* Ni6SbTe2 (I4mm, no. 107), (110) plane strained biaxially by +2%: DFT-LDA strain perpendicular to the (110) plane -2.148 %
* Na3Cl2Br (I4/mmm), +3% biaxial strain in the (110) plane: DFT (PBEsol) strain perpendicular to the (110) plane -1.182 %
* Ge3C (P-4m2, no. 115), (110) plane strained biaxially by -2.4%: DFT (PBEsol) strain perpendicular to the (110) plane 1.856 %
* Co3Ni3PdZn (P4mm, no. 99), (110) plane strained biaxially by -1%: DFT (PBEsol) strain perpendicular to the (110) plane 1.208 %
* ordered ZnS0.5Se0.5 (P-4m2, no. 115), (110) plane strained biaxially by +1.6%: DFT (PBE) strain perpendicular to the (110) plane -1.860 %
* tetragonal Ta5Si3, (110) plane strained biaxially by -1%: r2SCAN meta-GGA strain perpendicular to the (110) plane 0.704 %
* NbZr2O6 (I4/mmm, no. 139), (110) plane strained biaxially by +1.2%: DFT (PBEsol) strain perpendicular to the (110) plane -0.608 %
* Mo2N (I41/amd), -1% biaxial strain in the (110) plane: DFT (PBE) strain perpendicular to the (110) plane 0.841 %
* Y2O3 (P-421c, no. 114), (110) plane strained biaxially by +2.4%: r2SCAN meta-GGA strain perpendicular to the (110) plane -1.781 %
* Ba2CuTeO6 (I4/mmm), +1% biaxial strain in the (110) plane: DFT (PBEsol) strain perpendicular to the (110) plane -1.078 %
* Ruddlesden-Popper Ba2SnO4, (110) plane strained biaxially by -3%: DFT (PBEsol) strain perpendicular to the (110) plane 2.384 %
* Ruddlesden-Popper Sr3Fe2O6 (I4/mmm, no. 139), (110) plane strained biaxially by +2.4%: DFT (PBE) strain perpendicular to the (110) plane -1.142 %